Computed values

[r2SCAN+rVV10] Si(111)-(2×2) in the adatom/rest-atom reconstruction, adsorbate-free, etch step CF3I(g) → CF3 (on 1 Si) + I (on 1 Si) (CF3I breaking its C-I bond), periodic surface cell, 1.54 nm² in area: zero-point correction to the activation barrier from the adsorbed state = -0.03 eV, ZPE correction to the transition-state energy (vs. separated reactants) = -0.03 eV, ΔZPE_ads (before reaction) = 0 eV, ΔE_ZPE for the reaction, from isolated reactants to product = 0.04 eV
[r2SCAN+rVV10] non-crystalline SiO2 with 4.1 F atoms per square nanometre, etch step (*O)SiF3 + Cl(g) → *O• + SiClF3(g) (Cl• breaking the last Si-O back bond, from the Si side; once the site has reacted with 1 HF), initial bond lengths at one Si site: Si–F 1.56, 1.56, 1.57 Å, Si–O 1.60 Å, cell area 1.45 nm² (remark: one patch of a glass that a learned potential made; one site of one small amorphous model; the surface is metastable, as it has a lower form): zero-point correction to the activation barrier from the adsorbed state = -0.03 eV
[r2SCAN+rVV10] otherwise uncovered germanium (001) surface with 2×1 periodicity, reaction SiHCl2* → SiHCl* + Cl* (decomposition of an adsorbed fragment; the group's Cl moves to a surface Ge atom that is three or more bonds from its site, and its Si atom bonds to a surface Ge atom that is two bonds from its site) at the two atoms of one dimer (Ge-SiHCl2 and Ge-H), slab model with a 2.56 nm² lateral cell (remark: the reference surface relaxed to a lower form): zero-point correction to the activation barrier = -0.04 eV
[r2SCAN+rVV10] β-Si3N4(0001) functionalized with 6.0 NH2 and 6.0 NH per square nanometer, reaction N-H* + N-Ga(NH2)2* → (N)2Ga(NH2)* + NH3 (condensation; following N-H* + GaMe3 → N-GaMe2* + CH4 and then N-GaMe2* + NH3 → N-GaMe(NH2)* + CH4 and then N-GaMe(NH2)* + NH3 → N-Ga(NH2)2* + CH4; the grafted Ga is bonded to one N and one NH2 of the surface), simulation box cross-sectional area: 1.50 nm2 (remark: the saddle covers only part of the step): zero-point correction to the activation barrier = -0.03 eV